Computed values

At the DFT (r2SCAN) level, tetragonal zirconium trialuminide shows a Fermi velocity (RMS average) of 7.45 10⁵ m/s.